crystal  symmetry  case  method  volume [Å³/atom]
CaSn$_{2}$  #164  ε_[11$\bar{2}$0] = +1.5%, uniaxial  r²SCAN  30.5